Task: estimate the r²SCAN result for SrLaN₄ (space group C2).
Answer: interband ε2 (0.5 eV) 55, interband ε2 (0.75 eV) 13, interband ε2 (1 eV) 5.1, interband ε2 (1.25 eV) 2.5, interband ε2 (1.5 eV) 1.3 and interband ε2 (2 eV) 0.61

Task: estimate the r²SCAN result for Sr₂Pd₆CuSi (space group C2/m).
Answer: mean Bader charge (Sr) 1.42 e, mean Bader charge (Pd) -0.62 e, mean Bader charge (Cu) -0.08 e and mean Bader charge (Si) 0.93 e